Simulation summary

Formula; Case; Theory; Remark; ν̃_harm [1/cm]
SiO₂ (amorphous, surface OH: 4.1 nm⁻²); "band of the Si-O stretch of O bonded to Hf and Si (mixed with the C-C stretch of CH3 bonded to C; the higher in wavenumber of 2 such; one mode per cell) at the reacting site before the step (O)2Hf(NEtMe)2* + H2O → (O)2Hf(NEtMe)(OH)* + HNEtMe (earlier: Hf(NEtMe)4 binds at O-H and loses NEtMe as HNEtMe, then the grafted group loses NEtMe as HNEtMe to another O-H), cell covering 1.5 square nanometres"; GGA-PBEsol; "such values missed their lab check in r2SCAN+rVV10; one small patch, and a learned potential made the glass"; 1052